GaAl₂Ir₃Sr₃Ba₃ (space group Cm), under uniaxial strain of -0.8% in the [010] direction
functional: DFT (PBEsol)
density of states within about 0.4 eV of the Fermi level: 0.833 states/eV per atom
energy relative to the unstrained cell: 0.162 meV/atom
uniaxial stress, positive in tension: -0.218 GPa

ordered Hf₀.₂Ti₀.₈N (space group I4/mmm)
functional: hybrid DFT (HSE06)
bulk modulus: 296 GPa

GaBa₂SbO₆ (space group Fm3̄m)
functional: DFT (PBEsol)
lowest optical phonon at the zone centre (negative if imaginary): 112.2 cm⁻¹

Ga₂ZnTa (space group P4/mmm), cell parameters taken from TaZnAl₂
functional: DFT (PBEsol)
density of states within about 0.2 eV of the Fermi level: 0.497 states/eV per atom

Cu₂CaO₂ (space group I4₁/amd)
functional: rigid-ion Morse (force field)
remark: doubtful: it relaxed to a cell whose proportions differ from the given one's by over 8%
volume: 11.4 Å³ per atom

Al₃Rh₅ (space group Cmmm)
functional: DFT (PBEsol)
volume: 13.4 Å³ per atom

NbSbO₅ (space group P4/nmm)
functional: DSH
theoretical smallest direct gap: 5.322 eV

YPt2Sn (space group P63/mmc), +3% uniaxial strain along [1-100], other dimensions held
functional: MS-PBEl
density of states within about 0.2 eV of the Fermi level: 0.451 states/eV per atom